First-principles data

compound & space group & system & method & remark & ⁹⁵Mo nuclear quadrupole coupling constant [MHz] \\
\hline
bixbyite In2O3 & Ia-3 & Mo on In's site next to interstitial F, charge 0, spin 1, on the In site with 6 O at a mean 2.19 Å, about C1 symmetry, nucleus: Mo with 6 O at 1.96 to 2.17 Å and 1 F at 2.07 Å, part of the defect and with the most spin & r2SCAN on HSE06 geometries & not checked against measurements & -5.49 \\
tetragonal strontium titanium oxide & #140 & molybdenum incorporated on the titanium sublattice (Mo_Ti), charge -1, spin 3/2, about C4h symmetry, nucleus: Mo with 6 O at 2.02 Å, part of the defect and with the most spin & PBEsol on HSE06 geometries & not checked against measurements; some of the distortion may be the host's own & -0.04 \\